[r2SCAN] Pd3Pt12Ga (space group P4/mmm, no. 123): shear modulus μ = 61.4 GPa, modulus of elasticity = 170 GPa, Poisson's ratio = 0.39, mass density = 18.8 g/cm^3, bulk modulus B = 247 GPa, universal elastic anisotropy index = 0.45
[r2SCAN] Sr2Pt2Zn15 (space group R-3m): shear modulus μ = 38.4 GPa, modulus of elasticity = 99.5 GPa, Poisson's ratio = 0.30, mass density = 8.20 g/cm^3, bulk modulus B = 80.6 GPa, universal elastic anisotropy index = 0.40
[r2SCAN] Sc4Mg3Hf (space group P4/mmm, no. 123): shear modulus μ = 33.3 GPa, modulus of elasticity = 83.4 GPa, Poisson's ratio = 0.25, mass density = 3.82 g/cm^3, bulk modulus B = 56.0 GPa, universal elastic anisotropy index = 2.6
[r²SCAN+U] SnGeVO6 (space group P42nm): shear modulus μ = 127 GPa, modulus of elasticity = 323 GPa, Poisson's ratio = 0.28, mass density = 6.02 g/cm^3, bulk modulus B = 237 GPa, universal elastic anisotropy index = 1.0